| Formula | System | Functional | Remark | Minimum C–O bond length [angstrom] | Longest C–O bond length [angstrom] | d(C–C) [angstrom] | Height above the topmost non-hydrogen atom of the adsorbate-free surface [angstrom] |
|---|---|---|---|---|---|---|---|
| a-Si3N4 with 4.3 F/nm² and 4.3 NH/nm² | C atom (in C2H3O2; bonded to 2 O and C) of reacted acetic acid (split into C2H3O2 (on Si) and H (on N)), areal coverage of 0.86 per square nanometer | r2SCAN+rVV10 | one small patch, and a learned potential made the glass; the surface is metastable, as it has a lower form; other products may be lower | 1.23 | 1.30 | 1.50 | 0.9 |